DFT results

When rutile-type TiO2 with 1 Sc on the Ti sublattice and 1 Cl on the O sublattice per 8-formula-unit cell (lowest arrangement found, stress-free, space group Cm, the ideal rutile cell's axes a ≤ b) is calculated with PBEsol on r²SCAN+rVV10 geometries (remark: not checked against measurements), the site-averaged aa component of the O Born effective charge tensor is -2.84 e, the mean Born charge of oxygen in the b direction is -2.81 e, the mean Z*_cc(O) is -3.33 e, the site-averaged aa component of the Cl Born effective charge tensor is -1.32 e, the mean Born charge of chlorine in the b direction is -1.33 e and the mean Z*_cc(Cl) is -1.61 e. When rutile TiO2 with 1 Ca for Ti and 1 O vacancy in 8 formula units (lowest arrangement found, stress-free, space group Cm, the ideal rutile cell's axes a ≤ b) is calculated with PBEsol on r²SCAN+rVV10 geometries (remark: not checked against measurements), the site-averaged aa component of the O Born effective charge tensor is -2.60 e, the mean Born charge of oxygen in the b direction is -2.60 e and the mean Z*_cc(O) is -2.99 e. We ran PBEsol on r²SCAN+rVV10 geometries on perovskite-type BaSnO3 ((110) film at -2% biaxial strain, space group Cmmm, pseudocubic axes a ≤ b) (remark: not checked against measurements; functionals give different space groups) and found that its site-averaged aa component of the O Born effective charge tensor is -2.40 e, its mean Born charge of oxygen in the b direction is -2.41 e and its mean Z*_cc(O) is -2.39 e. We ran PBEsol on r²SCAN+rVV10 geometries on anatase-type TiO2 containing 1 oxygen vacancy and 1 Ti-site Ca for every 16 formula units (lowest arrangement found, stress-free, space group Pm, the ideal anatase cell's axes a ≤ b) (remark: not checked against measurements; functionals give different space groups) and found that its site-averaged aa component of the O Born effective charge tensor is -2.99 e, its mean Born charge of oxygen in the b direction is -3.15 e and its mean Z*_cc(O) is -2.77 e. When rutile TiO2 with 3 Te for Ti in 8 formula units (one quasi-random cell, stress-free, space group C2, the ideal rutile cell's axes a ≤ b) is calculated with PBEsol on r²SCAN+rVV10 geometries (remark: not checked against measurements), the site-averaged aa component of the O Born effective charge tensor is -2.57 e, the mean Born charge of oxygen in the b direction is -2.57 e and the mean Z*_cc(O) is -3.62 e. We ran PBEsol on r²SCAN+rVV10 geometries on Be-substituted rocksalt MgO (4 Be_Mg per 16-f.u. cell) (one quasi-random cell, (111) film clamped to the lattice of NbN, space group P1, pseudocubic axes a ≤ b ≤ c) (remark: not checked against measurements; the rock-salt cell is probably only metastable; the rock-salt cell is far from its ideal form; for one orientation of the dopants) and found that its site-averaged aa component of the O Born effective charge tensor is -1.81 e, its mean Born charge of oxygen in the b direction is -1.82 e and its mean Z*_cc(O) is -1.95 e. We ran PBEsol on r²SCAN+rVV10 geometries on perovskite-type SrTiO3 ((001) film at -0.5% biaxial strain, space group I4cm, pseudocubic axes a ≤ b) (remark: not checked against measurements) and found that its site-averaged aa component of the O Born effective charge tensor is -3.26 e, its mean Born charge of oxygen in the b direction is -3.26 e and its mean Z*_cc(O) is -3.18 e. When rutile-type TiO2 with 2 substitutional Mg on the Ti sublattice and 2 vacancies on the O sublattice per 8-formula-unit cell (lowest arrangement found, stress-free, space group P1, the ideal rutile cell's axes a ≤ b) is calculated with PBEsol on r²SCAN+rVV10 geometries (remark: not checked against measurements; the rutile cell is probably only metastable), the site-averaged aa component of the O Born effective charge tensor is -2.42 e, the mean Born charge of oxygen in the b direction is -2.52 e and the mean Z*_cc(O) is -2.59 e. We ran PBEsol on r²SCAN+rVV10 geometries on TiO2 (rutile phase, 8-f.u. supercell, 1 Ti replaced with Ge) ((101) film clamped to the lattice of MoO2, space group P1, the ideal rutile cell's axes) (remark: not checked against measurements) and found that its site-averaged aa component of the O Born effective charge tensor is -2.48 e, its mean Born charge of oxygen in the b direction is -2.63 e and its mean Z*_cc(O) is -3.48 e. When TiO2 (rutile phase, 8-f.u. supercell, 3 Ti replaced with Hf) (one quasi-random cell, stress-free, space group Imm2, the ideal rutile cell's axes a ≤ b) is calculated with PBEsol on r²SCAN+rVV10 geometries (remark: not checked against measurements), the site-averaged aa component of the O Born effective charge tensor is -2.84 e, the mean Born charge of oxygen in the b direction is -2.84 e and the mean Z*_cc(O) is -3.47 e. When perovskite-type LaAlO3 ((001) film at +2% biaxial strain, space group Imma, pseudocubic axes a ≤ b) is calculated with PBEsol on r²SCAN+rVV10 geometries (remark: not checked against measurements), the site-averaged aa component of the O Born effective charge tensor is -2.48 e, the mean Born charge of oxygen in the b direction is -2.48 e and the mean Z*_cc(O) is -2.40 e. When anatase-type TiO2 containing 1 oxygen vacancy and 2 Ti-site Y for every 16 formula units (lowest arrangement found, stress-free, space group P1, the ideal anatase cell's axes a ≤ b) is calculated with PBEsol on r²SCAN+rVV10 geometries (remark: not checked against measurements; the anatase cell is probably only metastable), the site-averaged aa component of the O Born effective charge tensor is -3.08 e, the mean Born charge of oxygen in the b direction is -2.89 e and the mean Z*_cc(O) is -2.70 e. When Sc/Ta-substituted SrTiO3 in the perovskite structure (1 Ti-site Sc and 1 Ti-site Ta per 4 f.u.) (lowest arrangement found, stress-free, space group P1, pseudocubic axes a ≤ b ≤ c) is calculated with PBEsol on r²SCAN+rVV10 geometries (remark: not checked against measurements; its symmetry isn't settled), the site-averaged aa component of the O Born effective charge tensor is -2.92 e, the mean Born charge of oxygen in the b direction is -2.92 e and the mean Z*_cc(O) is -3.01 e. When anatase TiO2 with 2 Bi for Ti and 1 O vacancy in 16 formula units (lowest arrangement found, stress-free, space group P-1, the ideal anatase cell's axes a ≤ b) is calculated with PBEsol on r²SCAN+rVV10 geometries (remark: not checked against measurements; the anatase cell is partly reconstructed), the site-averaged aa component of the O Born effective charge tensor is -3.01 e, the mean Born charge of oxygen in the b direction is -3.13 e and the mean Z*_cc(O) is -2.79 e. We ran PBEsol on r²SCAN+rVV10 geometries on Al-doped rutile TiO2 with 2 Al replacing Ti and 1 O vacancy per 16 formula units (lowest arrangement found, (110) film strained 50% of the way to the lattice of MoO2, space group Cm, the ideal rutile cell's axes a ≤ b) (remark: not checked against measurements; the rutile cell can't hold a distortion that may lower it; for one orientation of the dopants) and found that its site-averaged aa component of the O Born effective charge tensor is -2.64 e, its mean Born charge of oxygen in the b direction is -2.64 e and its mean Z*_cc(O) is -3.43 e. When perovskite-type BaZrO3 ((110) film at 0% biaxial strain, space group C2/c, pseudocubic axes a ≤ b) is calculated with PBEsol on r²SCAN+rVV10 geometries (remark: not checked against measurements; its symmetry isn't settled), the site-averaged aa component of the O Born effective charge tensor is -2.95 e, the mean Born charge of oxygen in the b direction is -2.96 e and the mean Z*_cc(O) is -2.95 e. We ran PBEsol on r²SCAN+rVV10 geometries on an anatase-based superlattice with TiO2 and SnO2 layers parallel to the (100) plane (1 and 1 cation planes in turn, stress-free, space group Pmma, the ideal anatase cell's axes) (remark: not checked against measurements) and found that its site-averaged aa component of the O Born effective charge tensor is -2.65 e, its mean Born charge of oxygen in the b direction is -2.56 e and its mean Z*_cc(O) is -2.43 e. We ran PBEsol on r²SCAN+rVV10 geometries on Ruddlesden-Popper Sr2TiO4 ((001) film at +1% biaxial strain, space group I4/mmm, the ideal Ruddlesden-Popper cell's axes a ≤ b) (remark: not checked against measurements) and found that its site-averaged aa component of the O Born effective charge tensor is -2.91 e, its mean Born charge of oxygen in the b direction is -2.91 e and its mean Z*_cc(O) is -2.67 e. We ran PBEsol on r²SCAN+rVV10 geometries on perovskite-type KNbO3 ((001) film at -2% biaxial strain, space group P4mm, pseudocubic axes a ≤ b) (remark: not checked against measurements) and found that its site-averaged aa component of the O Born effective charge tensor is -3.37 e, its mean Born charge of oxygen in the b direction is -3.37 e and its mean Z*_cc(O) is -2.53 e. When perovskite-type NaTaO3 ((001) film at -1% biaxial strain, space group Pnma, pseudocubic axes a ≤ b) is calculated with PBEsol on r²SCAN+rVV10 geometries (remark: not checked against measurements), the site-averaged aa component of the O Born effective charge tensor is -3.12 e, the mean Born charge of oxygen in the b direction is -3.12 e and the mean Z*_cc(O) is -3.12 e. We ran PBEsol on r²SCAN+rVV10 geometries on Y/Ta-substituted SrTiO3 in the perovskite structure (1 Ti-site Y and 1 Ti-site Ta per 8 f.u.) (lowest arrangement found, stress-free, space group P1, pseudocubic axes a ≤ b ≤ c) (remark: not checked against measurements) and found that its site-averaged aa component of the O Born effective charge tensor is -2.94 e, its mean Born charge of oxygen in the b direction is -2.94 e and its mean Z*_cc(O) is -2.78 e. When perovskite CaTiO3 with 1 Ti for Ca and 1 Ca vacancy in 8 formula units (lowest arrangement found, stress-free, space group Pmm2, pseudocubic axes a ≤ b ≤ c) is calculated with PBEsol on r²SCAN+rVV10 geometries (remark: not checked against measurements), the site-averaged aa component of the O Born effective charge tensor is -3.05 e, the mean Born charge of oxygen in the b direction is -3.02 e and the mean Z*_cc(O) is -2.63 e. When Al-doped rutile TiO2 with 2 Al replacing Ti and 1 O vacancy per 8 formula units (lowest arrangement found, (101) film strained 50% of the way to the lattice of IrO2, space group P1, the ideal rutile cell's axes) is calculated with PBEsol on r²SCAN+rVV10 geometries (remark: not checked against measurements), the site-averaged aa component of the O Born effective charge tensor is -2.56 e, the mean Born charge of oxygen in the b direction is -2.52 e and the mean Z*_cc(O) is -3.02 e. We ran PBEsol on r²SCAN+rVV10 geometries on (B, H) co-doped rutile TiO2 (1 Ti-site B and 1 interstitial H in 8 f.u.) (lowest arrangement found, stress-free, space group P1, the ideal rutile cell's axes a ≤ b) (remark: not checked against measurements) and found that its site-averaged aa component of the O Born effective charge tensor is -2.75 e, its mean Born charge of oxygen in the b direction is -2.62 e, its mean Z*_cc(O) is -3.30 e, its site-averaged aa component of the H Born effective charge tensor is 0.99 e, its mean Born charge of hydrogen in the b direction is 0.46 e and its mean Z*_cc(H) is 0.75 e. When Al-doped anatase TiO2 with 1 Al on the Ti sublattice and 1 H at interstitial sites per 16 f.u. (lowest arrangement found, stress-free, space group P1, the ideal anatase cell's axes a ≤ b) is calculated with PBEsol on r²SCAN+rVV10 geometries (remark: not checked against measurements), the site-averaged aa component of the O Born effective charge tensor is -3.16 e, the mean Born charge of oxygen in the b direction is -3.09 e, the mean Z*_cc(O) is -2.73 e, the site-averaged aa component of the H Born effective charge tensor is 0.59 e, the mean Born charge of hydrogen in the b direction is 0.62 e and the mean Z*_cc(H) is 0.46 e. When perovskite SrHfO3 with 1 Ga for Hf and 1 Nb for Hf in 8 formula units (lowest arrangement found, stress-free, space group P-1, pseudocubic axes a ≤ b ≤ c) is calculated with PBEsol on r²SCAN+rVV10 geometries (remark: not checked against measurements), the site-averaged aa component of the O Born effective charge tensor is -2.74 e, the mean Born charge of oxygen in the b direction is -2.75 e and the mean Z*_cc(O) is -2.72 e. We ran PBEsol on r²SCAN+rVV10 geometries on rutile TiO2 with 2 La for Ti and 1 O vacancy in 8 formula units (lowest arrangement found, (110) film clamped to the lattice of SnO2, space group P1, the ideal rutile cell's axes a ≤ b) (remark: not checked against measurements; the rutile cell is probably only metastable; the rutile cell is partly reconstructed; for one orientation of the dopants) and found that its site-averaged aa component of the O Born effective charge tensor is -2.42 e, its mean Born charge of oxygen in the b direction is -2.49 e and its mean Z*_cc(O) is -2.72 e. When Al-doped rutile TiO2 with 2 Al replacing Ti and 1 O vacancy per 16 formula units (lowest arrangement found, (101) film at +1% biaxial strain, space group P1, the ideal rutile cell's axes) is calculated with PBEsol on r²SCAN+rVV10 geometries (remark: not checked against measurements; the rutile cell can't hold a distortion that may lower it; for one orientation of the dopants), the site-averaged aa component of the O Born effective charge tensor is -2.69 e, the mean Born charge of oxygen in the b direction is -2.70 e and the mean Z*_cc(O) is -3.42 e. We ran PBEsol on r²SCAN+rVV10 geometries on Ruddlesden-Popper Ca2TiO4 ((001) film at +2% biaxial strain, space group P42/ncm, the ideal Ruddlesden-Popper cell's axes a ≤ b) (remark: not checked against measurements) and found that its site-averaged aa component of the O Born effective charge tensor is -2.86 e, its mean Born charge of oxygen in the b direction is -2.86 e and its mean Z*_cc(O) is -2.63 e. When TiO2 (rutile phase, 8-f.u. supercell, 1 Ti replaced with Si) ((110) film clamped to the lattice of MoO2, space group Cm, the ideal rutile cell's axes a ≤ b) is calculated with PBEsol on r²SCAN+rVV10 geometries (remark: not checked against measurements; for one orientation of the dopants), the site-averaged aa component of the O Born effective charge tensor is -2.57 e, the mean Born charge of oxygen in the b direction is -2.57 e and the mean Z*_cc(O) is -3.46 e. We ran PBEsol on r²SCAN+rVV10 geometries on perovskite SrTiO3 with 1 Ti for Sr and 1 Sr vacancy in 8 formula units (lowest arrangement found, stress-free, space group P1, pseudocubic axes a ≤ b ≤ c) (remark: not checked against measurements; functionals give different space groups) and found that its site-averaged aa component of the O Born effective charge tensor is -2.95 e, its mean Born charge of oxygen in the b direction is -3.03 e and its mean Z*_cc(O) is -2.61 e. When TiO2 (rutile phase, 8-f.u. supercell, 1 Ti replaced with Ge) ((110) film clamped to the lattice of IrO2, space group Cm, the ideal rutile cell's axes a ≤ b) is calculated with PBEsol on r²SCAN+rVV10 geometries (remark: not checked against measurements; for one orientation of the dopants), the site-averaged aa component of the O Born effective charge tensor is -3.03 e, the mean Born charge of oxygen in the b direction is -3.03 e and the mean Z*_cc(O) is -3.18 e.